Computed values

crystal, space group, case, method, remark, result
ZnSiCS, R3m, -, PBE+D3(BJ), -, atomic volume 15 A^3/atom
kesterite-type CZTS, -, -, r²SCANh, doubtful, calculated maximum bandgap in the neighbourhood of the Fermi energy 0.968 eV
ordered Bi2Se1.5Te1.5, Cm, "Se_Bi^{×} center (site 1 of 4), 30-atom cell, from the pure elements", r²SCAN+D3(BJ), -, formation enthalpy 2.2 eV
InGa3As4, P-43m, "Pb substituting for In, 1 in 4", GGA-PBEsol, doubtful, energy of substitution 1.4 eV
WB4 (tungsten tetraboride), Immm, "H_i^{×} center, 40-atom cell, W-rich", PET-MAD-S 1.6 (machine-learned potential), -, formation enthalpy 1.6 eV
(101) CaCdF4 surface, P4/mmm, 9.5 Å film, PBE0@PBE, -, ionization potential 10.1 eV
La2YScO6, Cm, -, HSE06, -, calculated VBM–CBM gap 5.1 eV
Ag2As2S3Te2Se, Cm, -, GGA-PBEsol, -, "density ρ 5.685 g/cc; mean nearest-neighbor separation 2.384 Å; lattice constant a 11.22 Å; length of lattice vector b 7.439 Å; c-axis length 6.303 Å; ∠(a, c) of the conventional cell 117.9 degrees"